Calculated properties

formula; symmetry; case; method; result
BaMnSi; P4/nmm; -; r2SCAN+rVV10; formation energy per atom -0.43 eV per atom
cubic Cu₃Y₃Sb₄; I-43d, #220; element: Sb; a learned potential, harmonic, on a structure that the potential relaxed and DFT didn't; "lowest Γ-point optical phonon frequency from a machine-learned potential (negative if imaginary) 82 cm⁻¹; highest Γ-point phonon frequency without LO-TO splitting (machine-learning potential) 219 cm⁻¹; lowest cell-doubling zone-boundary phonon frequency (MLIP, imaginary modes shown as negative) 61 cm⁻¹; wavenumber of the largest imaginary mode from a machine-learned force field (written as negative, 0 if absent) 0 cm⁻¹; maximum phonon frequency (machine-learning potential) 223 cm⁻¹; ⟨ω_ph⟩ (ML potential) 140 cm⁻¹"
rhombohedral MoMgPb₂O₆; R3, #146; -; r2SCAN, of the electrons alone, at long wavelengths; "refractive index 2.510; optical birefringence 0.002"
tetragonal MgTm₂Ge₂; P4/mbm, #127; -; PBEsol, harmonic; PBEsol average force constant of germanium 123 N/m